r²SCAN with HSE06 band edges predicts that S vacancy in CaCuSF (space group P4/nmm) (in the growth that favours it most) (remark: further charges may be stable) has an energy of formation for net charge 0 with the electron chemical potential at the VBM of 2.28 eV, an energy of formation for net charge -1 with the electron chemical potential at the VBM of 4.99 eV and an energy of formation for net charge -2 with the electron chemical potential at the VBM of 7.74 eV.